optB88-vdW gives LiIrAl2 (Fm-3m) a D(E) averaged from about 0.2 eV below to about 0.2 eV above EF of 0.391 states/eV per atom and a mean carrier speed at the Fermi energy of 7.774 10⁵ m/s.
DFT (r2SCAN) predicts that PbBiGaTe4 (I-4m2, tetragonal) (fixed PbBiSbTe4 cell) (remark: doubtful) has a D(E) averaged from about 0.2 eV below to about 0.2 eV above EF of 0.354 states/eV per atom.
DFT (PBEsol) gives PbGeC2 (P-4m2, tetragonal) (uniaxially strained by +1% along [110]) (remark: without LO-TO splitting) a highest-frequency Γ mode without LO–TO splitting of 628 cm^-1.
DFT (PBEsol) gives L12 PdAu3 (Pm-3m, cubic) (+3% [001] uniaxial strain, lateral dimensions fixed) an avg. NN distance rNN of 2.848 Å, a shortest Pd–X distance (X in the first shell) of 2.848 Å and a longest Pd–X distance (X = first-shell neighbor) of 2.891 Å.
revPBE gives LaH3 (Fm-3m, cubic) (remark: doubtful) a D(E) averaged from about 0.2 eV below to about 0.2 eV above EF of 0.020 states/eV per atom.
revTPSS predicts that Y2Sc5InN8 (Cmmm, orthorhombic) (+2.25% shear deformation between [010] and [001]) has a theoretical Eg (direct) of 0.411 eV.
DFT (r2SCAN) gives SnZn3Fe8O16 (P-4m2, tetragonal) a largest local spin magnetic moment μ_spin of 4.090 μB.
PET-OMat-S (machine-learned potential) gives Mg2Bi (P6/mmm, hexagonal) an enthalpy of formation of 0.07 eV per atom.
HSEsol predicts that GeSi3C4 (Cm) (+4.5% shear strain between [001] and [010]) has a theoretical bandgap energy of 2.76 eV.
DFT (PBE) predicts that Li2TaNbS6 (R3, rhombohedral) has an average electron effective mass of 1.22 m_0.
PET-OMAD-S (machine-learned potential) gives Ga5P2As3 (R3m, rhombohedral) ((0001)-plane biaxial strain: -4.5%, cell clamped out of plane) an elastic strain energy of 53.88 meV/atom and a ⟨σ∥⟩ (tension positive) of -9.819 GPa.
DFT (LDA) gives In4PAs3 (Cmmm, orthorhombic) an enthalpy of formation of -0.06 eV per atom.
PET-OMat-S (machine-learned potential) gives ZrTiO4 (P2/c, monoclinic) a lowest Γ-point phonon frequency excluding acoustic modes (imaginary reported as negative) of 109.7 cm^-1.
rev-vdW-DF2 gives Al3B3N5P (Amm2, orthorhombic) an average electron effective mass of 0.44 m_0.
optB88-vdW gives PbSi4C3Ge2 (R3m, rhombohedral) a D(E) averaged from about 0.2 eV below to about 0.2 eV above EF of 0.135 states/eV per atom.
DFT (PBE) gives Ta2O5 (Pmmn, orthorhombic) (-1.5% [001] uniaxial strain, lateral dimensions fixed) an avg. NN distance rNN of 1.941 Å, a shortest Ta–X distance (X in the first shell) of 1.913 Å and a longest Ta–X distance (X = first-shell neighbor) of 2.226 Å.